crystal; space group; case; functional; remark; result
SnBa; P4/mmm; -; r2SCAN meta-GGA; -; "density 5.823 g/cm³; mean distance to the nearest neighbour 3.686 Å; lattice constant a 3.809 Å; lattice constant c 5.033 Å; shortest distance from Sn to another atom 3.686 Å"
SbRhF6; R-3; -; HSE06 hybrid DFT; -; volume 16 Å³/atom
FeInI3; C2/m; -; HSE06 hybrid DFT; -; net moment 0.8 μB/atom
AsOF; Cc; at 8 GPa; HSE06+D3; -; calculated band gap 5.3 eV
Ga4InCu2; C2/m; +3% biaxial strain parallel to (100), zero out-of-plane strain; vdW-DF-cx; -; density of states within about 0.2 eV of the Fermi level 0.342 states/eV per atom
Zn4CuPt5; P4/mmm; -; PET-OMat-S (machine-learned potential); -; "elastic constant C44 80.60 GPa; Poisson's ratio (Hill average) 0.342; longitudinal speed of sound in a polycrystal 4.145 km/s; transverse speed of sound in a polycrystal 2.031 km/s; elastic Debye temperature 278.9 K"
Sr2RuPt3Si4; P-4m2; -; PET-OMat-S (machine-learned potential); -; volume 18 Å³/atom
Mn2TmGe2; I4/mmm; (110) in-plane biaxial strain of -3%; HSE03; -; net moment 1.8 μB/atom
Sn2NiPd9; P4/mmm; -; PET-OMat-S (machine-learned potential); -; bulk modulus 151 GPa
C5H9NSe3S; P1; -; SCAN; doubtful; hole mass (harmonic mean over directions) 6.835 m_e
AgCu5Se; P4/mmm; -; HSE06 hybrid DFT; -; volume 15 Å³/atom
Ti2WTaC4; C2/m; -; r2SCAN meta-GGA; -; energy of formation -0.8 eV/atom
C4H11NO2; P21/c; at a pressure of 4.5 GPa; DD-r2SCANH; -; calculated band gap 9.0 eV
C28H32CdO9; C2; at a pressure of 3 GPa; DD-RSH-CAM+SOC; -; calculated band gap 4.9 eV
In3PAs2; P-3m1; -; rMS-RPBEl; -; volume 22 Å³/atom
ordered Ga2.5Al0.5NSb2; P3m1; -; DFT (PBEsol); -; energy of formation 0.2 eV/atom
Ni4FePt; Pmmm; -; r2SCAN meta-GGA; doubtful: it includes the strain energy of another functional's geometry; energy of formation -0.1 eV/atom
COSe; R3m; at a pressure of 2 GPa; rev-vdW-DF2; -; hole mass (harmonic mean over directions) 1.750 m_e
MoLa6O12; R-3; -; GW (G0W0 from HSE06); -; calculated band gap 4.5 eV
MgPbSe2; Amm2; -; TASK; -; mean electron mass 0.18 m_e
AlAgMg2Te4; I-42m; -; DSH; -; calculated smallest direct gap 2.959 eV
Rh7Zn; Fm-3m; -; HSE12; -; bulk modulus 271 GPa
C10H16N2O8Pd; P1; at 1.5 GPa; HSE06 hybrid DFT; -; calculated smallest direct gap 4.384 eV
FeNi9Cu2; P4/mmm; -; PBEsol+DMFT; -; "largest lasting moment of a d shell in the paramagnet 2.476 μB; largest instantaneous moment of a d shell 2.714 μB"
Cu3Fe4YO12; Im-3; tetrahedral magnetic structure; DFT (PBEsol); -; net moment 0.0 μB/atom
CoIr2W; I4/mmm; -; DFT (PBEsol); -; energy of formation -0.2 eV/atom
VZr2Ge6; C222; -; r2SCAN meta-GGA; -; bulk modulus 126 GPa
Pd2In; C2/m; -; HSE06 hybrid DFT; -; elastic Debye temperature 275.1 K
Sc3AsSeS; Imm2; -; SCAN; -; calculated band gap 0.0 eV
NiGe2P3; Cm; at the lattice parameters of NiSi2P3; r2SCAN meta-GGA; -; density of states within about 0.4 eV of the Fermi level 0.241 states/eV per atom
NbF5; P4/n; -; HSE06+D3; -; mean electron mass 3.33 m_e
ordered In0.25Ga0.5Al0.25As; I-4; -; HSE06 hybrid DFT; -; bulk modulus 75 GPa